Calculations on Mg on In's site next to N on O's site in bixbyite In2O3 (Ia-3) (charge +1, spin 1/2, on the In site with 6 O at a mean 2.19 Å, about C1 symmetry, nucleus: In with 5 O at 2.08 to 2.20 Å, 3.06 Å from the atom with the most spin) with DD-PBE0 on HSE06 geometries (remark: the isotropic part lacks core polarization) yield an isotropic part of the ¹¹⁵In hyperfine interaction of -21.9 MHz and an axial component of the ¹¹⁵In hyperfine tensor, (A∥ − a_iso)/2 of 1.35 MHz.